DFT-LDA predicts that a (11-20) slab of HfZr (P-6m2) (t_film = 6.4 Å) (remark: doubtful) has a D(E) averaged from about 0.2 eV below to about 0.2 eV above EF of 1.155 states/eV per atom.

DFT (PBEsol) gives the (010) surface of TaWSi4 (Cmmm) (15.9 Å film) a D(E) averaged from about 0.2 eV below to about 0.2 eV above EF of 0.362 states/eV per atom.

r2SCAN meta-GGA gives a (100) slab of VMoC (I-4m2) (t_film = 8.3 Å) a D(E) averaged from about 0.2 eV below to about 0.2 eV above EF of 0.871 states/eV per atom.

DFT (PBEsol) predicts that Al2Ni (P-3m1) has a D(E) averaged from about 0.2 eV below to about 0.2 eV above EF of 0.383 states/eV per atom and an average Fermi velocity of 6.331 10⁵ m/s.

DFT (PBEsol) gives LaAl2Ge2 (P-3m1) a D(E) averaged from about 0.2 eV below to about 0.2 eV above EF of 0.374 states/eV per atom.

DFT (PBEsol) gives LaNi2Ge2 (I4/mmm) a D(E) averaged from about 0.2 eV below to about 0.2 eV above EF of 0.823 states/eV per atom.

vdW-DF-cx gives a (100)-oriented slab of TiCu (with a thickness of about 8 Å) a D(E) averaged from about 0.2 eV below to about 0.2 eV above EF of 0.968 states/eV per atom.

DFT-LDA gives FeSe (iron monoselenide) (P4/nmm) (remark: doubtful) a D(E) averaged from about 0.2 eV below to about 0.2 eV above EF of 0.747 states/eV per atom and an average Fermi velocity of 2.532 10⁵ m/s.